DFT results

formula	symmetry	system	method	result
BaNi2(PO4)2 (01-15)	R-3, No. 148	top layer O, then O	r²SCAN+U	occupied surface-state energy referenced to the valence band top 0.64 eV; energy of the lowest unoccupied surface state below the CBM 1.10 eV; mean tensile surface stress (τ11 + τ22)/2 0.8 N/m
K(NH3)2NH2 (010)	C2221, No. 20	top layer 2 H, then 2 N, from the bulk band edges	r²SCAN+rVV10	E_vac − E_CBM 0.4 eV